DFT results

TlHSeO3 in P-1 was studied in r²SCAN, where its mean Bader basin volume (Tl) equals 28.3 Å³, its mean Bader basin volume (H) equals 1.5 Å³, its mean Bader basin volume (Se) equals 15.5 Å³ and its mean Bader basin volume (O) equals 15.7 Å³.
Sc$_{6}$In$_{3}$Ga in P2$_{1}$/m, no. 11 was studied in r²SCAN, where its mean Bader basin volume (Sc) equals 14.2 Å³, its mean Bader basin volume (In) equals 34.3 Å³ and its mean Bader basin volume (Ga) equals 32.8 Å³.
CoPO$_{4}$·H$_{2}$O in C2/c, no. 15 was studied in r2SCAN+U, where its mean Bader basin volume (Co) equals 7.8 Å³, its mean Bader basin volume (H) equals 1.4 Å³, its mean Bader basin volume (P) equals 2.7 Å³ and its mean Bader basin volume (O) equals 14.7 Å³.
Within r²SCAN, SrPd$_{3}$Si$_{2}$ in P6/mmm, no. 191 is found to have a mean Bader basin volume (Sr) of 18.0 Å³, a mean Bader basin volume (Pd) of 20.0 Å³ and a mean Bader basin volume (Si) of 14.3 Å³.
CmSI in R$\bar{3}$m, no. 166 was studied in r2SCAN+rVV10, where its mean Bader basin volume (Cm) equals 20.4 Å³, its mean Bader basin volume (S) equals 27.5 Å³ and its mean Bader basin volume (I) equals 49.1 Å³.
Within r2SCAN+rVV10, Sr(ClO$_{2}$)$_{2}$ (strontium chlorite) in Ccce, no. 68 is found to have a mean Bader basin volume (Sr) of 16.5 Å³, a mean Bader basin volume (Cl) of 17.1 Å³ and a mean Bader basin volume (O) of 14.2 Å³.
C$_{12}$H$_{9}$ClN$_{2}$O$_{4}$ in P$\bar{1}$, no. 2 was studied in r2SCAN+rVV10, where its mean Bader basin volume (C) equals 10.2 Å³, its mean Bader basin volume (H) equals 5.7 Å³, its mean Bader basin volume (O) equals 16.7 Å³, its mean Bader basin volume (N) equals 14.5 Å³ and its mean Bader basin volume (Cl) equals 5.4 Å³.
RbTlB2Cl8 in P-3 was studied in r2SCAN+rVV10, where its mean Bader basin volume (Rb) equals 28.6 Å³, its mean Bader basin volume (Tl) equals 31.5 Å³, its mean Bader basin volume (B) equals 2.5 Å³ and its mean Bader basin volume (Cl) equals 29.6 Å³.
Fr$_{2}$NaAmCl$_{6}$ in Fm$\bar{3}$m, no. 225 was studied in r2SCAN+rVV10, where its mean Bader basin volume (Fr) equals 43.1 Å³, its mean Bader basin volume (Na) equals 8.6 Å³, its mean Bader basin volume (Am) equals 19.2 Å³ and its mean Bader basin volume (Cl) equals 33.7 Å³.
Within r²SCAN, SrTi(PO$_{4}$)$_{2}$ in C2/m, no. 12 is found to have a mean Bader basin volume (Sr) of 17.8 Å³, a mean Bader basin volume (Ti) of 6.7 Å³, a mean Bader basin volume (P) of 2.8 Å³ and a mean Bader basin volume (O) of 15.5 Å³.
Within r²SCAN, CrFeRu$_{2}$ in Amm2, no. 38 is found to have a mean Bader basin volume (Cr) of 10.0 Å³, a mean Bader basin volume (Fe) of 10.8 Å³ and a mean Bader basin volume (Ru) of 15.4 Å³.
Within r2SCAN+rVV10, C32H20Cl4F6N4NiS2 in P-1 is found to have a mean Bader basin volume (F) of 14.6 Å³.